Simulation summary

formula & space group & theory & shear elastic modulus [GPa] & tensile modulus [GPa] \\
\hline
InGe2SbTe5 & P3m1 & r2SCAN+rVV10 & 13 & 36 \\